Calculated properties

compound, symmetry, case, functional, remark, net magnetic moment [μB/atom]
Mn4GeS8, "F-43m, no. 216", -, DFT (PBEsol), -, 0.30
FeCo4, I4/m, "(110) surface, 13.2 Å film", r2SCAN meta-GGA, -, 2.10
Ti2CrCo, "P4/mmm, no. 123", "(110) surface, d_slab = 10.4 Å", r2SCAN meta-GGA, doubtful, 0.57
CoCr2Te4, C2/m, "(110) surface, 11.2 Å film", HSE06 hybrid DFT, -, 1.04
Co2CuAl4, "I4/mmm, no. 139", "(110) surface, d_slab = 9.8 Å", DFT (PBEsol), -, 0.22
BaRuTeO6, "P312, no. 149", -, r²SCAN+rVV10, -, 0.22
CoCu8, "I4/mmm, no. 139", "(101) surface, d_slab = 9.7 Å", r2SCAN meta-GGA, -, 0.22
Fe6PdNi5, "Cmmm, no. 65", "(010) surface, d_slab = 10.6 Å", HSE06 hybrid DFT, -, 1.90